Compound  Space group  Theory  Formation energy [eV/atom]
LaLu(BO3)2  P-1  r²SCAN  -3.31